First-principles data

[DFT-r2SCAN] (11-20)-oriented Nb4AuSiC2 surface in P-6m2, 4.8 Å film: surface formation energy = 2.30 J/m2
[DFT-r2SCAN] TaS2 in R-3m, Sn substituting for Ta, 1 in 8 (remark: doubtful: it includes the strain energy of another functional's geometry): substitutional energy = 3.15 eV
[r2SCAN+rVV10] (110)-oriented IrNiCu2 surface in P4mm, 9.2 Å film: surface formation energy = 2.71 J/m2
[SevenNet-0 (machine-learned potential)] ordered Sn0.5Si0.4Ge0.1 in Cm: longitudinal sound speed in the polycrystalline material = 3.994 km s⁻¹, transverse wave speed c_T in a polycrystalline solid = 1.839 km s⁻¹, Θ_D (elastic) = 204.1 K
[DFT-r2SCAN] In2Al3P3Sb2 in R3m, Cd substituting for In (next to 1 P and 3 Sb), 1 in 8: cell length a = 4.145 angstrom, lattice constant c = 52.02 angstrom, average of the 4 shortest interatomic distances from the doping site = 2.669 angstrom, relative change in volume per atom = -0.685 %
[HSE03] CoTeI, Te_I (q = 0) center in a sheet, 36-atom cell: calculated energy separation between the highest filled and lowest empty states = 0.000 eV, total magnetic moment per cell = 3.067 μ_B, largest atomic spin magnetic moment = 0.906 μ_B
[HSE06+D3] ScAgP2Se6 in P-31c, sheet, 3 layers: cleaving energy = 0.22 J/m2
[DFT-r2SCAN] YCoGe2 in Cmcm: calculated band gap = 0.00 eV
[DFT-r2SCAN] (010)-oriented RbNa2Bi surface in Pmmn, 10.8 Å film: EA = 2.30 eV
[AM05] AgBC4N4 in P-43m, W substituting for Ag, 1 in 4: total magnetic moment per cell = 1 μ_B, largest atomic spin magnetic moment = 0.140 μ_B
[DFT-r2SCAN] (110)-oriented ordered MgS0.5Se0.5 surface in I-42d, 8.2 Å film: surface formation energy = 0.60 J/m2
[PET-OMat-S (machine-learned potential)] GaAl3B2P6 in C2, Se_P center (next to 2 Al and 2 B), 1 in 18: substitutional energy = 0.40 eV
[DFT-r2SCAN] YCoGa in P31m, Al substituting for Ga, 1 in 9 (remark: doubtful: the cells may differ in a second way, such as a distortion that only some of them made, so their differences needn't come from the stated change): cell length a = 6.899 angstrom, lattice constant c = 3.788 angstrom, average of the 12 shortest interatomic distances from the doping site = 2.888 angstrom
[DFT-PBEsol] (110)-oriented Ru2Pt2NiAl5 surface in P4/mmm, 8.6 Å film: E_vac − E_F = 4.91 eV
[DFT-r2SCAN] Ag4Zn3 in I4/mmm, neutral Ag vacancy (site 1 of 2), 35-atom cell, Zn-rich: E_f = 0.48 eV
[MACE-MPA-0 (machine-learned potential)] CrPd3Au2 in C2/m, Mo substituting for Cr, 1 in 6 (remark: not the ground state): substitutional energy = 0.08 eV
[DFT-PBEsol] (110)-oriented Ag3In2Sn2 surface in C2/m, 9.0 Å film: N(E) within ~0.2 eV of E_F = 0.380 states/eV per atom
[DFT-r2SCAN] disodium acetylide in Immm, Mg_Na center, 1 in 16: substitutional energy = 1.11 eV
[MACE-MPA-0 (machine-learned potential)] Hf6Zr2N in Fm-3m: minimum optical phonon frequency ω_min at the Γ point (imaginary modes negative) = 41.71 cm-1
[DFT-HSE06] (100)-oriented PtPdZn4 surface in C2/m, 8.1 Å film (remark: doubtful: it includes the strain energy of another functional's geometry): surface formation energy = 0.92 J/m2
[DFT-HSE06] (10-10)-oriented K2AgNiBr6 surface in R-3, 6.3 Å film (remark: doubtful: it includes the strain energy of another functional's geometry): surface formation energy = 0.09 J/m2
[BLYP] zinc thioindate in P-42m (remark: doubtful: it includes the strain energy of another functional's geometry): ΔE_f = -0.62 eV atom⁻¹
[DFT-PBEsol] Pd2AgCu5 in I4/mmm, Ag_Cu (q = 0) center (next to 2 Ag, 6 Cu and 4 Pd), 32-atom cell, from the pure elements: E_f = 0.32 eV
[DFT-PBEsol] ScMnAsO in P4/nmm: N(E) within ~0.4 eV of E_F = 0.382 states/eV per atom, near-E_F spin polarization = -22.94 %, largest atomic spin magnetic moment = 1.688 μ_B
[PET-MAD-S 1.6 (machine-learned potential)] Ti4InSnC2 in P-6m2: elastic constant C44 = 91.04 GPa, Poisson's ratio (Hill) = 0.205, longitudinal sound speed in the polycrystalline material = 6.229 km s⁻¹, transverse wave speed c_T in a polycrystalline solid = 3.792 km s⁻¹, Θ_D (elastic) = 505.9 K
[BEEF-vdW] In2Ga2Se5Te in Cm, sheet, 2 layers (remark: doubtful: the gap is so narrow that the bands may be crossed or inverted): calculated direct gap E_g,dir = 0.019 eV
[EAM (force field)] Au2Ag3Cu2 in Cmmm: mean atomic volume = 15.6 Å³ per atom
[DFT-PBEsol] NaLi2Ba3SbBi2 in Amm2: theoretical density = 5.484 g/cm³, mean nearest-neighbor separation = 3.264 angstrom, cell length a = 5.019 angstrom, b lattice parameter = 14.14 angstrom, lattice constant c = 8.432 angstrom, average distance from Na to its 12 nearest neighbors = 3.613 angstrom
[DFT-r2SCAN] TiWRu3Co3 in P-4m2, Zr substituting for Ti, 1 in 4: substitutional energy = 0.38 eV
[DFT-PBEsol] ordered Sn0.4375Si0.5625 in Pmm2, Bi_Sn center (site 6 of 7), 1 in 14: calculated energy separation between the highest filled and lowest empty states = 0.000 eV
[mBEEF] In2Ga3P3Sb2 in Cm, neutral Sb-on-Ga antisite (next to 4 P), 30-atom cell, from the pure elements (remark: doubtful: it includes the strain energy of another functional's geometry): E_f = 1.69 eV
[DFT-r2SCAN] Hf2TiSiO8 in I-4m2, Sb_Ti center, 1 in 4: total magnetic moment per cell = 1 μ_B, largest atomic spin magnetic moment = 0.139 μ_B